DFT results

compound  symmetry  case  functional  shortest Br-Si interatomic distance [angstrom]  Br–vacancy distance (vacancy on the nearest ideal Ti site) [angstrom]
titanium disilicide  Cmcm  V_Ti–Br complex, Br next to 8 Si  DFT-r2SCAN  2.46  0.79